Calculated properties

| Formula | System | Theory | Remark | EB(C 1s) (adsorbate-free surface E_vac = 0, calibrated to one experimental line) [eV] |
|---|---|---|---|---|
| bare, unpassivated (-111) surface of the monoclinic polymorph of HfO2 | C atom (in C4H13N2Si; bonded to 3 H and N; one of 4 alike) of the adsorbed product of the step SiH(NMe2)3 → SiH(NMe2)2* + NMe2*, areal coverage of 0.76 per square nanometer | HSE06 ΔSCF on r2SCAN+rVV10 geometries | its lab check passed, but had no case like this; the product may have lower forms | 291.56 |
| (0001) face of wurtzite-structure ZnO after hydroxylation, carrying 5.6 OH bridges per nm² | C atom (bonded to 3 H and N; one of 2 alike) of intact adsorbed SiMe3(NMe2), areal coverage of 0.92 per square nanometer | PBEsol ΔSCF on r2SCAN+rVV10 geometries | its lab check passed, but had no case like this; the slab has an unscreened polarization field; the slab's own field lowers the top's lines by roughly 0.2 eV against the substrate's; a bond of the surface opens | 289.22 |